DFT results

Cl1 Hg1 P1 Sr1 [#25] by GGA-PBE -> bulk modulus B_0 22 GPa
lonsdaleite (C) [P63/mmc] by LDA -> bulk modulus B_0 464 GPa; vs lab value: C (diamond, Fd-3m): bulk modulus = 446 GPa
Ag2 Al5 Co1 [#164] by PET-OMat-S (machine-learned potential) -> bulk modulus B_0 90 GPa
As1 Bi1 Na6 [#123] by LDA -> bulk modulus B_0 26 GPa
Mg4TiSiO8 [F-43m] by r²SCAN -> bulk modulus B_0 175 GPa
IrAl2 [P4/mmm] by MACE-MPA-0 (machine-learned potential) -> bulk modulus B_0 162 GPa
Ge1 Pt1 Zr1 [#216] by GGA-PBE -> bulk modulus B_0 145 GPa
Ga3 O6 Sc1 [#155] by MACE-MPA-0+D3(BJ) (machine-learned potential) -> bulk modulus B_0 196 GPa
Co1 Fe1 Mn2 [#25] by GGA-PBE (remark: doubtful) -> bulk modulus B_0 291 GPa
As2 Ga3 N1 [#156] by GGA-PBE -> bulk modulus B_0 73 GPa
Ga1 In1 Lu2 Se6 [#187] by MACE-MPA-0+D3(BJ) (machine-learned potential) -> bulk modulus B_0 61 GPa
Co1 Cu2 [#139] by PET-OMat-S (machine-learned potential) -> bulk modulus B_0 160 GPa